First-principles data

Calculations on Tl₃NSe₂S (Cm) with DFT-LDA (remark: doubtful: it relaxed to a cell whose proportions differ from the given one's by over 8%) yield a formation energy referenced to the R3m phases of Tl₃NSe₃ and Tl₃NS₃ of -6.511 meV atom⁻¹.